Simulation summary

| Crystal | Case | Method | Lowest Wiberg bond order from In to Cl | Highest Wiberg bond order from In to Cl | Wiberg bond order from In to hydroxide | Lowest Wiberg bond order from In to water | Highest Wiberg bond order from In to water |
|---|---|---|---|---|---|---|---|
| [InCl₃(OH)(H₂O)₂]⁻ in aqueous solution | distorted octahedral, S = 0 | ωB97M-V/SMD//B3LYP-D4 with no outer waters | 0.59 | 0.60 | 0.50 | 0.19 | 0.20 |